Computed values

Crystal	Symmetry	Case	Functional	Calculated widest DOS gap near the Fermi level E$_F$ [eV]	Calculated gap between the highest occupied and lowest unoccupied levels [eV]
Ga2Al4AsSb5	C2	-	DFT-HSE06	1.414	1.414
Mg$_2$ZrTiN$_4$	P2/m, No. 10	neutral nitrogen vacancy (V$_\text{N}$) (next to 3 Mg, 1 Ti and 2 Zr), 48-atom host supercell	DFT-HSE06	1.052	0.000
LiLa$_2$AuO$_2$Se$_2$	P$\bar{4}$m2, No. 115	-	DFT-HSE06	2.275	2.275
W$_4$MoS$_{10}$	R3m, No. 160	neutral sulfur vacancy (V$_\text{S}$) (site 8 of 10), 45-atom host supercell	optB88-vdW	0.439	0.439